First-principles data

Formula	Space group	System	Theory	Formation enthalpy [eV]
MgCd3Zn2S6	P1	neutral S-on-Cd antisite (site 3 of 3), 24-atom cell, from the pure elements	DFT (PBE)	3.7